Q: What does ωB97M-V//ωB97X-D3(BJ) give for the electron-attachment-induced fragmentation of vapor-phase C$_{2}$F$_{3}$Br into CF$_{2}$CBr⁻ and neutral F (parent molecule: bromotrifluoroethylene) (remark: not checked against measurements)?
A: The thermochemical reaction threshold ΔE(0 K) is 2.47 eV.